First-principles data

With OFR2, we obtain for Hf3Ge3N8 (R-3m) (+3% biaxial strain in the (11-20) plane) a cell volume per atom of 12.1 Å³/atom.

With r²SCAN, we obtain for TiCoNiGa (I-4m2, tetragonal) (at 4 GPa) a cell volume per atom of 12.0 Å³/atom.

With WC, we obtain for NbMoSi4C6 (Pmm2, orthorhombic) an average DOS within approximately ±0.4 eV of the Fermi level of 0.302 states/eV per atom.

With HSE06, we obtain for BaRhCoP2 (I-4m2, tetragonal) a c33 of 135.7 GPa, a c44 of 53.08 GPa, a ν_H of 0.234, a v_L (polycrystal) of 5.353 km s⁻¹, a transverse acoustic velocity v_T in polycrystalline form of 3.156 km s⁻¹ and a Debye characteristic temperature from elastic data of 394.8 K.